Relaxed structures from a DFT study of a neutral Te atom on Ge's site in clean Ge(001)-2×1

They can include metastable forms and reference structures, such as a clean host or a free molecule. Learned potentials proposed many of the starting structures, and made any amorphous part.

A slab (Ge111H16Te), relaxed in r2SCAN+rVV10 with the first 32 atoms held:
128
Lattice="11.3144 0 0 0 11.3144 0 0 0 32.5" pbc="T T F"
H 3.415 0.586 6
H 9.072 0.586 6
H 5.071 2.242 6
H 10.728 2.242 6
H 0.586 3.415 6
H 6.244 3.415 6
H 2.242 5.071 6
H 7.899 5.071 6
H 3.415 6.244 6
H 9.072 6.244 6
H 5.071 7.899 6
H 10.728 7.899 6
H 0.586 9.072 6
H 6.244 9.072 6
H 2.242 10.728 6
H 7.899 10.728 6
Ge 4.243 1.414 7
Ge 9.9 1.414 7
Ge 1.414 4.243 7
Ge 7.072 4.243 7
Ge 4.243 7.072 7
Ge 9.9 7.072 7
Ge 1.414 9.9 7
Ge 7.072 9.9 7
Ge 0 0 8.414
Ge 5.657 0 8.414
Ge 2.829 2.829 8.414
Ge 8.486 2.829 8.414
Ge 0 5.657 8.414
Ge 5.657 5.657 8.414
Ge 2.829 8.486 8.414
Ge 8.486 8.486 8.414
Ge 1.415 1.415 9.818
Ge 7.071 1.414 9.825
Ge 4.243 4.243 9.825
Ge 9.9 4.243 9.818
Ge 1.414 7.071 9.825
Ge 7.072 7.072 9.818
Ge 4.243 9.9 9.818
Ge 9.9 9.9 9.824
Ge 2.828 0 11.225
Ge 8.485 0 11.238
Ge 0 2.829 11.225
Ge 5.657 2.829 11.239
Ge 2.829 5.657 11.239
Ge 8.486 5.657 11.225
Ge 0 8.485 11.238
Ge 5.657 8.486 11.225
Ge 4.237 1.409 12.645
Ge 9.906 1.419 12.643
Ge 1.409 4.237 12.645
Ge 7.077 4.248 12.644
Ge 4.248 7.077 12.644
Ge 9.894 7.066 12.645
Ge 1.419 9.906 12.643
Ge 7.066 9.894 12.645
Ge 0.005 0.005 14.056
Ge 2.817 2.817 14.058
Ge 8.496 2.839 14.055
Ge 5.663 5.663 14.056
Ge 11.308 5.651 14.057
Ge 2.839 8.496 14.055
Ge 8.475 8.475 14.058
Ge 5.651 11.308 14.057
Ge 7.075 1.417 15.444
Ge 4.24 4.24 15.445
Ge 1.417 7.076 15.444
Ge 9.897 9.897 15.447
Ge 1.41 1.41 15.494
Ge 9.902 4.244 15.493
Ge 7.068 7.068 15.495
Ge 4.244 9.902 15.493
Ge 8.485 0.001 16.849
Ge 5.657 2.828 16.847
Ge 2.828 5.657 16.846
Ge 0.001 8.486 16.85
Ge 11.312 2.826 16.917
Ge 8.485 5.655 16.917
Ge 5.655 8.485 16.917
Ge 2.827 11.312 16.917
Ge 4.266 1.44 18.293
Ge 9.873 1.389 18.302
Ge 7.047 4.214 18.297
Ge 1.44 4.266 18.293
Ge 4.214 7.047 18.297
Ge 9.926 7.094 18.294
Ge 1.39 9.873 18.302
Ge 7.094 9.926 18.294
Ge 5.675 0.026 19.707
Ge 8.433 2.777 19.719
Ge 2.88 2.881 19.708
Ge 5.629 5.629 19.705
Ge 0.026 5.675 19.706
Ge 2.778 8.432 19.719
Ge 8.539 8.54 19.703
Ge 11.291 11.291 19.715
Ge 1.433 1.435 21.017
Ge 9.882 4.233 21.022
Ge 7.087 7.089 20.997
Ge 4.231 9.883 21.022
Ge 7.049 1.391 21.233
Ge 4.258 4.257 21.231
Ge 1.392 7.049 21.233
Ge 9.914 9.913 21.231
Ge 11.309 2.824 22.411
Ge 8.472 5.666 22.392
Ge 5.665 8.474 22.393
Ge 2.821 11.311 22.41
Ge 5.637 2.812 22.688
Ge 2.813 5.636 22.688
Ge 11.293 8.467 22.685
Ge 8.467 11.293 22.685
Ge 7.275 4.201 23.928
Ge 4.202 7.274 23.929
Ge 4.074 1.432 24.028
Ge 9.862 1.553 24
Ge 1.436 4.071 24.03
Ge 9.715 7.078 24.011
Ge 7.082 9.712 24.013
Ge 1.553 9.86 24.001
Ge 0.688 0.687 24.802
Ge 10.599 4.935 24.776
Ge 4.939 10.596 24.776
Te 6.046 6.045 25.444
Ge 2.378 2.374 25.636
Ge 8.907 3.259 25.596
Ge 3.259 8.907 25.596
Ge 8.045 8.041 25.668

A slab (Ge111H16Te), relaxed in r2SCAN+rVV10 with the first 32 atoms held:
128
Lattice="11.3144 0 0 0 11.3144 0 0 0 32.5" pbc="T T F"
H 3.415 0.586 6
H 9.072 0.586 6
H 5.071 2.242 6
H 10.728 2.242 6
H 0.586 3.415 6
H 6.244 3.415 6
H 2.242 5.071 6
H 7.899 5.071 6
H 3.415 6.244 6
H 9.072 6.244 6
H 5.071 7.899 6
H 10.728 7.899 6
H 0.586 9.072 6
H 6.244 9.072 6
H 2.242 10.728 6
H 7.899 10.728 6
Ge 4.243 1.414 7
Ge 9.9 1.414 7
Ge 1.414 4.243 7
Ge 7.072 4.243 7
Ge 4.243 7.072 7
Ge 9.9 7.072 7
Ge 1.414 9.9 7
Ge 7.072 9.9 7
Ge 0 0 8.414
Ge 5.657 0 8.414
Ge 2.829 2.829 8.414
Ge 8.486 2.829 8.414
Ge 0 5.657 8.414
Ge 5.657 5.657 8.414
Ge 2.829 8.486 8.414
Ge 8.486 8.486 8.414
Ge 1.414 1.414 9.817
Ge 7.072 1.414 9.825
Ge 4.243 4.243 9.824
Ge 9.9 4.243 9.818
Ge 1.414 7.072 9.825
Ge 7.071 7.071 9.817
Ge 4.243 9.9 9.818
Ge 9.9 9.9 9.825
Ge 2.828 0 11.225
Ge 8.486 0 11.239
Ge 0 2.828 11.225
Ge 5.657 2.829 11.238
Ge 2.829 5.657 11.238
Ge 8.486 5.658 11.225
Ge 0 8.486 11.239
Ge 5.658 8.486 11.225
Ge 4.237 1.409 12.644
Ge 9.906 1.42 12.645
Ge 1.409 4.237 12.644
Ge 7.077 4.249 12.643
Ge 4.249 7.077 12.643
Ge 9.894 7.066 12.644
Ge 1.42 9.906 12.645
Ge 7.066 9.894 12.644
Ge 0.011 0.011 14.058
Ge 2.823 2.823 14.058
Ge 8.492 2.836 14.055
Ge 11.303 5.646 14.055
Ge 5.669 5.669 14.057
Ge 2.836 8.492 14.055
Ge 8.48 8.48 14.059
Ge 5.646 11.303 14.055
Ge 7.069 1.411 15.441
Ge 4.247 4.247 15.445
Ge 1.411 7.069 15.441
Ge 9.904 9.904 15.448
Ge 1.417 1.417 15.496
Ge 9.897 4.241 15.494
Ge 7.075 7.075 15.497
Ge 4.241 9.897 15.494
Ge 8.485 0.005 16.847
Ge 5.659 2.827 16.845
Ge 2.827 5.658 16.845
Ge 0.005 8.485 16.847
Ge 11.312 2.828 16.919
Ge 8.489 5.658 16.919
Ge 5.658 8.489 16.919
Ge 2.828 11.312 16.919
Ge 4.271 1.437 18.295
Ge 9.875 1.387 18.302
Ge 7.051 4.211 18.294
Ge 1.437 4.271 18.295
Ge 4.21 7.051 18.294
Ge 9.931 7.101 18.296
Ge 1.387 9.875 18.302
Ge 7.1 9.931 18.296
Ge 5.709 0.053 19.715
Ge 2.843 2.843 19.704
Ge 8.467 2.804 19.719
Ge 5.608 5.608 19.691
Ge 0.053 5.709 19.715
Ge 2.804 8.467 19.719
Ge 8.525 8.525 19.703
Ge 11.254 11.254 19.72
Ge 1.391 1.39 21.02
Ge 9.916 4.265 21.028
Ge 7.061 7.06 20.976
Ge 4.266 9.916 21.028
Ge 7.105 1.417 21.24
Ge 4.227 4.227 21.206
Ge 1.417 7.106 21.24
Ge 9.884 9.884 21.259
Ge 2.83 0.002 22.416
Ge 0.003 2.83 22.416
Ge 8.528 5.738 22.375
Ge 5.739 8.527 22.374
Ge 5.622 2.803 22.66
Ge 2.803 5.622 22.66
Ge 11.29 8.46 22.729
Ge 8.46 11.29 22.729
Ge 7.184 4.307 23.86
Ge 4.306 7.185 23.859
Ge 4.263 1.254 24.035
Ge 10.065 1.373 24.019
Ge 1.254 4.264 24.036
Ge 1.371 10.065 24.019
Ge 9.77 7.01 24.052
Ge 7.009 9.77 24.052
Ge 2.124 2.124 24.825
Ge 9.306 3.543 24.834
Ge 3.542 9.308 24.834
Te 6.146 6.148 25.489
Ge 0.432 0.433 25.637
Ge 10.882 5.316 25.578
Ge 8.152 8.153 25.616
Ge 5.315 10.883 25.577

A slab (Ge111H16Te), relaxed in r2SCAN+rVV10 with the first 32 atoms held:
128
Lattice="11.3144 0 0 0 11.3144 0 0 0 32.5" pbc="T T F"
H 3.415 0.586 6
H 9.072 0.586 6
H 5.071 2.242 6
H 10.728 2.242 6
H 0.586 3.415 6
H 6.244 3.415 6
H 2.242 5.071 6
H 7.899 5.071 6
H 3.415 6.244 6
H 9.072 6.244 6
H 5.071 7.899 6
H 10.728 7.899 6
H 0.586 9.072 6
H 6.244 9.072 6
H 2.242 10.728 6
H 7.899 10.728 6
Ge 4.243 1.414 7
Ge 9.9 1.414 7
Ge 1.414 4.243 7
Ge 7.072 4.243 7
Ge 4.243 7.072 7
Ge 9.9 7.072 7
Ge 1.414 9.9 7
Ge 7.072 9.9 7
Ge 0 0 8.414
Ge 5.657 0 8.414
Ge 2.829 2.829 8.414
Ge 8.486 2.829 8.414
Ge 0 5.657 8.414
Ge 5.657 5.657 8.414
Ge 2.829 8.486 8.414
Ge 8.486 8.486 8.414
Ge 1.414 1.414 9.818
Ge 7.072 1.414 9.824
Ge 4.243 4.243 9.824
Ge 9.9 4.243 9.818
Ge 1.415 7.072 9.825
Ge 7.071 7.071 9.818
Ge 4.243 9.9 9.818
Ge 9.9 9.9 9.825
Ge 2.829 0.001 11.225
Ge 8.486 0 11.239
Ge 0 2.828 11.226
Ge 5.657 2.828 11.237
Ge 2.829 5.658 11.239
Ge 8.486 5.657 11.225
Ge 0 8.486 11.239
Ge 5.657 8.486 11.226
Ge 4.238 1.409 12.643
Ge 9.906 1.419 12.647
Ge 1.41 4.238 12.644
Ge 7.077 4.248 12.642
Ge 4.248 7.078 12.647
Ge 9.895 7.066 12.644
Ge 1.421 9.906 12.644
Ge 7.067 9.894 12.644
Ge 0.012 0.009 14.059
Ge 2.824 2.823 14.057
Ge 8.49 2.836 14.057
Ge 11.306 5.649 14.056
Ge 5.669 5.666 14.056
Ge 2.833 8.494 14.059
Ge 8.481 8.48 14.057
Ge 5.646 11.304 14.055
Ge 7.067 1.412 15.444
Ge 4.244 4.248 15.446
Ge 1.408 7.074 15.448
Ge 9.905 9.9 15.447
Ge 1.421 1.416 15.494
Ge 9.898 4.242 15.491
Ge 7.077 7.071 15.493
Ge 4.242 9.899 15.495
Ge 8.487 0.001 16.843
Ge 5.655 2.829 16.848
Ge 2.83 5.666 16.847
Ge 0 2.828 16.912
Ge 8.496 5.663 16.921
Ge 5.658 8.482 16.914
Ge 11.312 8.487 16.86
Ge 2.829 11.313 16.922
Ge 4.271 1.438 18.302
Ge 9.884 1.382 18.291
Ge 7.053 4.218 18.288
Ge 1.433 4.277 18.287
Ge 4.215 7.054 18.302
Ge 9.927 7.099 18.319
Ge 1.393 9.874 18.307
Ge 7.105 9.917 18.286
Ge 5.704 0.024 19.7
Ge 8.47 2.802 19.695
Ge 2.836 2.857 19.698
Ge 5.623 5.613 19.699
Ge 0.067 5.712 19.732
Ge 2.806 8.469 19.729
Ge 8.51 8.522 19.728
Ge 11.258 11.256 19.72
Ge 1.384 1.408 21.015
Ge 9.907 4.256 21.023
Ge 7.004 7.104 21.03
Ge 4.268 9.913 21.044
Ge 7.139 1.376 21.193
Ge 4.198 4.269 21.199
Ge 1.44 7.099 21.265
Ge 9.896 9.883 21.262
Ge 8.617 5.847 22.34
Ge 2.817 0.017 22.394
Ge 0.01 2.856 22.428
Ge 5.538 2.678 22.522
Ge 5.683 8.55 22.49
Ge 2.887 5.707 22.726
Ge 11.313 8.473 22.735
Ge 8.456 11.268 22.734
Ge 4.282 1.21 24.044
Ge 10.146 1.266 24.003
Ge 1.322 4.272 24.011
Te 7.135 4.361 24.014
Ge 1.462 10.028 24.006
Ge 4.501 7.023 24.107
Ge 9.778 7.076 24.118
Ge 7.046 9.771 24.105
Ge 2.159 2.12 24.819
Ge 9.567 3.482 24.844
Ge 3.628 9.183 24.782
Ge 10.973 5.369 25.571
Ge 8.107 8.12 25.637
Ge 5.306 10.844 25.596
Ge 0.514 0.381 25.65
Ge 6.238 6.287 25.81

A slab (Ge111H16Te), relaxed in r2SCAN+rVV10 with the first 32 atoms held:
128
Lattice="11.3144 0 0 0 11.3144 0 0 0 32.5" pbc="T T F"
H 3.415 0.586 6
H 9.072 0.586 6
H 5.071 2.242 6
H 10.728 2.242 6
H 0.586 3.415 6
H 6.244 3.415 6
H 2.242 5.071 6
H 7.899 5.071 6
H 3.415 6.244 6
H 9.072 6.244 6
H 5.071 7.899 6
H 10.728 7.899 6
H 0.586 9.072 6
H 6.244 9.072 6
H 2.242 10.728 6
H 7.899 10.728 6
Ge 4.243 1.414 7
Ge 9.9 1.414 7
Ge 1.414 4.243 7
Ge 7.072 4.243 7
Ge 4.243 7.072 7
Ge 9.9 7.072 7
Ge 1.414 9.9 7
Ge 7.072 9.9 7
Ge 0 0 8.414
Ge 5.657 0 8.414
Ge 2.829 2.829 8.414
Ge 8.486 2.829 8.414
Ge 0 5.657 8.414
Ge 5.657 5.657 8.414
Ge 2.829 8.486 8.414
Ge 8.486 8.486 8.414
Ge 1.414 1.414 9.818
Ge 7.072 1.414 9.824
Ge 4.243 4.243 9.824
Ge 9.9 4.242 9.818
Ge 1.414 7.071 9.825
Ge 7.071 7.072 9.818
Ge 4.243 9.9 9.818
Ge 9.9 9.9 9.825
Ge 2.829 0 11.225
Ge 8.486 0.001 11.239
Ge 0 2.828 11.226
Ge 5.657 2.828 11.237
Ge 2.829 5.658 11.239
Ge 8.486 5.657 11.225
Ge 0 8.486 11.239
Ge 5.657 8.486 11.226
Ge 4.238 1.409 12.644
Ge 9.906 1.419 12.646
Ge 1.408 4.238 12.644
Ge 7.076 4.248 12.642
Ge 4.248 7.077 12.647
Ge 9.894 7.066 12.644
Ge 1.42 9.906 12.644
Ge 7.066 9.895 12.644
Ge 0.008 0.005 14.059
Ge 2.818 2.818 14.055
Ge 8.495 2.84 14.056
Ge 5.664 5.661 14.056
Ge 11.308 5.652 14.056
Ge 2.838 8.497 14.059
Ge 8.477 8.477 14.056
Ge 5.652 11.31 14.057
Ge 7.077 1.416 15.446
Ge 4.241 4.238 15.444
Ge 1.414 7.076 15.447
Ge 9.902 9.894 15.448
Ge 1.413 1.413 15.495
Ge 9.9 4.248 15.493
Ge 7.071 7.069 15.491
Ge 4.245 9.906 15.494
Ge 8.494 0.001 16.847
Ge 5.658 2.826 16.848
Ge 2.829 5.658 16.843
Ge 2.827 0 16.922
Ge 11.31 2.83 16.914
Ge 8.492 5.667 16.92
Ge 0.001 8.484 16.86
Ge 5.657 8.485 16.912
Ge 4.267 1.442 18.302
Ge 9.883 1.386 18.302
Ge 7.047 4.224 18.287
Ge 1.431 4.277 18.286
Ge 4.21 7.055 18.291
Ge 9.928 7.098 18.317
Ge 1.388 9.878 18.307
Ge 7.107 9.918 18.287
Ge 5.687 0.007 19.698
Ge 8.443 2.795 19.699
Ge 2.853 2.875 19.7
Ge 5.631 5.641 19.693
Ge 0.036 5.682 19.727
Ge 2.77 8.428 19.72
Ge 8.543 8.552 19.732
Ge 11.298 11.292 19.729
Ge 1.425 1.441 21.044
Ge 9.931 4.178 21.03
Ge 7.085 7.079 21.021
Ge 4.235 9.87 21.013
Ge 7.099 1.369 21.2
Ge 4.205 4.311 21.192
Ge 1.397 7.067 21.262
Ge 9.929 9.926 21.265
Ge 8.674 5.79 22.342
Ge 5.685 8.496 22.427
Ge 2.845 11.305 22.393
Ge 5.51 2.71 22.521
Ge 0.062 2.858 22.488
Ge 8.539 0.059 22.727
Ge 2.783 5.627 22.733
Ge 11.302 8.484 22.737
Ge 4.042 1.453 24.043
Te 7.191 4.304 24.019
Ge 4.097 7.316 24.003
Ge 7.103 9.808 24.01
Ge 1.546 9.944 24.008
Ge 9.858 1.672 24.106
Ge 1.284 4.219 24.104
Ge 9.905 6.949 24.12
Ge 0.703 0.797 24.783
Ge 6.312 6.735 24.847
Ge 4.952 10.645 24.82
Ge 2.362 2.479 25.592
Ge 10.95 5.279 25.639
Ge 8.197 8.143 25.572
Ge 3.214 8.999 25.652
Ge 9.122 3.409 25.812

A slab (Ge111H16Te), relaxed in r2SCAN+rVV10 with the first 32 atoms held:
128
Lattice="11.3144 0 0 0 11.3144 0 0 0 32.5" pbc="T T F"
H 3.415 0.586 6
H 9.072 0.586 6
H 5.071 2.242 6
H 10.728 2.242 6
H 0.586 3.415 6
H 6.244 3.415 6
H 2.242 5.071 6
H 7.899 5.071 6
H 3.415 6.244 6
H 9.072 6.244 6
H 5.071 7.899 6
H 10.728 7.899 6
H 0.586 9.072 6
H 6.244 9.072 6
H 2.242 10.728 6
H 7.899 10.728 6
Ge 4.243 1.414 7
Ge 9.9 1.414 7
Ge 1.414 4.243 7
Ge 7.072 4.243 7
Ge 4.243 7.072 7
Ge 9.9 7.072 7
Ge 1.414 9.9 7
Ge 7.072 9.9 7
Ge 0 0 8.414
Ge 5.657 0 8.414
Ge 2.829 2.829 8.414
Ge 8.486 2.829 8.414
Ge 0 5.657 8.414
Ge 5.657 5.657 8.414
Ge 2.829 8.486 8.414
Ge 8.486 8.486 8.414
Ge 1.414 1.415 9.818
Ge 7.071 1.414 9.824
Ge 4.243 4.243 9.825
Ge 9.9 4.243 9.818
Ge 1.414 7.071 9.825
Ge 7.072 7.072 9.818
Ge 4.243 9.9 9.818
Ge 9.9 9.9 9.825
Ge 2.828 0 11.225
Ge 8.486 0 11.239
Ge 0 2.829 11.226
Ge 5.656 2.828 11.238
Ge 2.829 5.657 11.239
Ge 8.486 5.657 11.225
Ge 0 8.485 11.238
Ge 5.657 8.486 11.226
Ge 4.237 1.408 12.644
Ge 9.906 1.419 12.644
Ge 1.409 4.238 12.646
Ge 7.076 4.247 12.642
Ge 4.249 7.078 12.645
Ge 9.896 7.065 12.645
Ge 1.419 9.906 12.643
Ge 7.066 9.895 12.645
Ge 0.005 0.004 14.056
Ge 2.817 2.817 14.057
Ge 8.495 2.839 14.055
Ge 5.664 5.662 14.055
Ge 11.31 5.653 14.06
Ge 2.838 8.498 14.055
Ge 8.475 8.474 14.056
Ge 5.649 11.308 14.058
Ge 7.072 1.419 15.445
Ge 4.239 4.242 15.444
Ge 1.419 7.08 15.449
Ge 9.897 9.895 15.446
Ge 1.412 1.408 15.494
Ge 9.901 4.245 15.491
Ge 7.07 7.066 15.494
Ge 4.244 9.902 15.495
Ge 5.655 2.832 16.848
Ge 2.832 5.661 16.848
Ge 8.48 11.309 16.845
Ge 11.31 2.825 16.911
Ge 8.491 5.659 16.919
Ge 0.001 8.489 16.854
Ge 5.652 8.478 16.915
Ge 2.826 11.312 16.922
Ge 4.268 1.441 18.296
Ge 9.874 1.379 18.29
Ge 7.045 4.223 18.295
Ge 1.434 4.27 18.283
Ge 4.216 7.047 18.308
Ge 9.93 7.096 18.303
Ge 1.392 9.873 18.31
Ge 7.093 9.915 18.291
Ge 5.66 0.001 19.701
Ge 8.429 2.769 19.697
Ge 2.868 2.884 19.697
Ge 5.643 5.637 19.72
Ge 0.041 5.685 19.715
Ge 2.774 8.429 19.731
Ge 8.539 8.537 19.714
Ge 11.282 11.29 19.717
Ge 1.419 1.446 21.01
Ge 9.89 4.21 20.996
Ge 7.049 7.14 21.035
Ge 4.226 9.869 21.04
Ge 7.084 1.342 21.201
Ge 4.214 4.295 21.219
Ge 9.916 9.911 21.241
Ge 1.411 7.038 21.263
Ge 8.576 5.754 22.341
Ge 0.002 2.845 22.42
Ge 2.794 11.313 22.392
Ge 5.611 8.481 22.488
Ge 5.513 2.675 22.552
Ge 11.298 8.463 22.695
Ge 8.468 11.271 22.712
Ge 2.871 5.699 22.761
Ge 4.07 1.343 24.043
Ge 9.883 1.542 23.988
Ge 1.506 4.06 24.027
Te 7.074 4.347 24.043
Ge 1.566 9.85 24.01
Ge 4.372 7.149 24.114
Ge 9.739 7.084 24.085
Ge 7.155 9.669 24.082
Ge 0.7 0.677 24.806
Ge 10.681 4.937 24.771
Ge 4.982 10.509 24.783
Ge 3.27 8.881 25.584
Ge 2.405 2.356 25.65
Ge 9.014 3.227 25.662
Ge 8.03 7.976 25.708
Ge 6.028 6.187 25.764

A slab (Ge111H16Te), relaxed in r2SCAN+rVV10 with the first 32 atoms held:
128
Lattice="11.3144 0 0 0 11.3144 0 0 0 32.5" pbc="T T F"
H 3.415 0.586 6
H 9.072 0.586 6
H 5.071 2.242 6
H 10.728 2.242 6
H 0.586 3.415 6
H 6.244 3.415 6
H 2.242 5.071 6
H 7.899 5.071 6
H 3.415 6.244 6
H 9.072 6.244 6
H 5.071 7.899 6
H 10.728 7.899 6
H 0.586 9.072 6
H 6.244 9.072 6
H 2.242 10.728 6
H 7.899 10.728 6
Ge 4.243 1.414 7
Ge 9.9 1.414 7
Ge 1.414 4.243 7
Ge 7.072 4.243 7
Ge 4.243 7.072 7
Ge 9.9 7.072 7
Ge 1.414 9.9 7
Ge 7.072 9.9 7
Ge 0 0 8.414
Ge 5.657 0 8.414
Ge 2.829 2.829 8.414
Ge 8.486 2.829 8.414
Ge 0 5.657 8.414
Ge 5.657 5.657 8.414
Ge 2.829 8.486 8.414
Ge 8.486 8.486 8.414
Ge 1.414 1.414 9.818
Ge 7.072 1.414 9.824
Ge 4.243 4.243 9.824
Ge 9.9 4.243 9.818
Ge 1.414 7.072 9.825
Ge 7.072 7.072 9.818
Ge 4.243 9.9 9.818
Ge 9.9 9.9 9.825
Ge 2.827 -0.001 11.226
Ge 8.485 0 11.238
Ge 0 2.829 11.226
Ge 5.657 2.829 11.236
Ge 2.829 5.657 11.238
Ge 8.487 5.658 11.227
Ge 0 8.486 11.239
Ge 5.657 8.486 11.226
Ge 4.238 1.409 12.642
Ge 9.904 1.419 12.644
Ge 1.41 4.238 12.644
Ge 7.076 4.248 12.643
Ge 4.247 7.077 12.644
Ge 9.896 7.067 12.646
Ge 1.418 9.905 12.646
Ge 7.067 9.894 12.644
Ge 0.003 0.006 14.058
Ge 2.822 2.82 14.056
Ge 8.492 2.837 14.056
Ge 5.664 5.665 14.056
Ge 11.311 5.651 14.058
Ge 2.835 8.492 14.059
Ge 8.479 8.479 14.059
Ge 5.649 11.307 14.055
Ge 7.072 1.412 15.446
Ge 4.241 4.245 15.446
Ge 1.414 1.412 15.49
Ge 9.9 4.245 15.49
Ge 1.414 7.073 15.454
Ge 7.071 7.071 15.493
Ge 4.243 9.9 15.492
Ge 9.899 9.899 15.454
Ge 5.657 2.829 16.844
Ge 8.481 0 16.856
Ge 0 2.829 16.909
Ge 2.833 5.658 16.857
Ge 8.494 5.666 16.916
Ge -0.001 8.486 16.861
Ge 5.657 8.486 16.916
Ge 2.819 11.305 16.916
Ge 4.263 1.435 18.281
Ge 9.887 1.383 18.293
Ge 7.052 4.221 18.282
Ge 1.427 4.275 18.294
Ge 4.21 7.062 18.305
Ge 9.924 7.1 18.313
Ge 1.389 9.871 18.314
Ge 7.103 9.91 18.305
Ge 5.653 0.002 19.694
Ge 2.829 2.826 19.694
Ge 8.487 2.83 19.694
Ge 0.038 5.696 19.723
Ge 5.662 5.655 19.693
Ge 2.786 8.447 19.744
Ge 8.529 8.525 19.743
Ge 11.275 11.276 19.724
Ge 7.188 1.298 21.113
Ge 1.389 1.411 21.054
Ge 9.924 4.247 21.056
Ge 4.129 4.358 21.114
Ge 7.076 7.087 21.067
Ge 4.237 9.887 21.069
Ge 1.395 7.072 21.26
Ge 9.916 9.9 21.261
Ge -0.001 2.828 22.444
Ge 8.552 5.709 22.417
Ge 2.758 11.264 22.42
Ge 5.656 8.485 22.451
Ge 2.8 5.662 22.746
Ge 11.313 8.486 22.737
Ge 8.51 11.306 22.749
Te 5.658 2.826 22.778
Ge 9.922 1.565 24.044
Ge 1.394 4.087 24.049
Ge 4.247 7.201 24.049
Ge 9.739 7.125 24.055
Ge 1.57 9.849 24.053
Ge 7.06 9.768 24.053
Ge 3.83 1.294 24.182
Ge 7.474 4.367 24.174
Ge 4.896 10.527 24.849
Ge 0.696 0.659 24.884
Ge 10.615 4.996 24.866
Ge 6.404 6.439 24.854
Ge 8.053 8.113 25.676
Ge 3.249 8.85 25.671
Ge 2.249 2.419 25.774
Ge 9.06 3.238 25.759

A slab (Ge111H16Te, net moment 1 μB), relaxed in r2SCAN+rVV10 with the first 32 atoms held:
128
Lattice="11.3144 0 0 0 11.3144 0 0 0 32.5" pbc="T T F"
H 3.415 0.586 6
H 9.072 0.586 6
H 5.071 2.242 6
H 10.728 2.242 6
H 0.586 3.415 6
H 6.244 3.415 6
H 2.242 5.071 6
H 7.899 5.071 6
H 3.415 6.244 6
H 9.072 6.244 6
H 5.071 7.899 6
H 10.728 7.899 6
H 0.586 9.072 6
H 6.244 9.072 6
H 2.242 10.728 6
H 7.899 10.728 6
Ge 4.243 1.414 7
Ge 9.9 1.414 7
Ge 1.414 4.243 7
Ge 7.072 4.243 7
Ge 4.243 7.072 7
Ge 9.9 7.072 7
Ge 1.414 9.9 7
Ge 7.072 9.9 7
Ge 0 0 8.414
Ge 5.657 0 8.414
Ge 2.829 2.829 8.414
Ge 8.486 2.829 8.414
Ge 0 5.657 8.414
Ge 5.657 5.657 8.414
Ge 2.829 8.486 8.414
Ge 8.486 8.486 8.414
Ge 1.414 1.414 9.818
Ge 7.072 1.414 9.824
Ge 4.243 4.243 9.824
Ge 9.9 4.243 9.818
Ge 1.414 7.071 9.825
Ge 7.072 7.072 9.818
Ge 4.243 9.9 9.818
Ge 9.9 9.9 9.824
Ge 2.828 0 11.226
Ge 8.486 0 11.239
Ge 0.001 2.829 11.225
Ge 5.658 2.829 11.237
Ge 2.829 5.657 11.239
Ge 8.486 5.658 11.225
Ge 0 8.486 11.238
Ge 5.657 8.486 11.226
Ge 4.238 1.41 12.643
Ge 9.907 1.419 12.644
Ge 1.409 4.238 12.645
Ge 7.077 4.248 12.643
Ge 4.248 7.077 12.645
Ge 9.895 7.067 12.645
Ge 1.42 9.905 12.645
Ge 7.067 9.894 12.645
Ge 0.008 0.007 14.057
Ge 2.822 2.821 14.057
Ge 8.495 2.838 14.055
Ge 5.666 5.665 14.055
Ge 11.309 5.651 14.056
Ge 2.836 8.493 14.058
Ge 8.479 8.479 14.059
Ge 5.649 11.308 14.054
Ge 7.073 1.413 15.443
Ge 4.242 4.247 15.447
Ge 1.418 1.412 15.492
Ge 9.901 4.246 15.491
Ge 1.414 7.073 15.45
Ge 7.072 7.069 15.493
Ge 4.243 9.902 15.492
Ge 9.903 9.899 15.45
Ge 8.484 0.001 16.849
Ge 5.659 2.828 16.845
Ge 0.002 2.83 16.909
Ge 2.83 5.66 16.855
Ge 8.494 5.664 16.919
Ge 0.002 8.487 16.857
Ge 5.658 8.487 16.913
Ge 2.824 11.306 16.921
Ge 4.271 1.436 18.288
Ge 9.887 1.381 18.289
Ge 7.051 4.218 18.289
Ge 1.43 4.276 18.296
Ge 4.206 7.067 18.303
Ge 9.926 7.101 18.309
Ge 1.389 9.871 18.313
Ge 7.11 9.91 18.298
Ge 2.833 2.828 19.697
Ge 8.493 2.827 19.698
Ge 0.036 5.699 19.721
Ge 5.658 5.662 19.69
Ge 2.788 8.457 19.747
Ge 8.534 8.528 19.737
Ge 5.666 11.313 19.695
Ge 11.278 11.28 19.719
Ge 7.21 1.28 21.127
Ge 1.394 1.41 21.053
Ge 9.935 4.241 21.058
Ge 4.123 4.369 21.124
Ge 7.075 7.095 21.059
Ge 4.233 9.907 21.075
Ge 1.393 7.077 21.255
Ge 9.918 9.903 21.259
Ge 11.31 2.811 22.447
Ge 8.528 5.688 22.403
Ge 2.75 11.267 22.428
Ge 5.65 8.487 22.45
Ge 2.778 5.659 22.747
Ge 0.004 8.493 22.74
Te 5.64 2.804 22.756
Ge 8.534 11.303 22.772
Ge 9.754 7.088 24.045
Ge 4.208 7.219 24.029
Ge 9.976 1.54 24.055
Ge 1.422 4.043 24.051
Ge 7.071 9.75 24.05
Ge 1.526 9.917 24.067
Ge 3.82 1.287 24.224
Ge 7.408 4.363 24.159
Ge 10.62 4.953 24.827
Ge 6.343 6.428 24.853
Ge 4.914 10.529 24.864
Ge 0.606 0.584 25.217
Ge 3.211 8.872 25.635
Ge 9.015 3.203 25.701
Ge 8.059 8.071 25.661
Ge 2.295 2.452 25.816
